Simulation summary

Hf2TiPt2NiAl3 (Amm2) | PET-OMat-S (machine-learned potential) (remark: doubtful: the cell and its end members may not have kept one structure) | energy of mixing from Hf3Pt2NiAl3 and Ti3Pt2NiAl3 in the P-62m structure: 8.079 meV/atom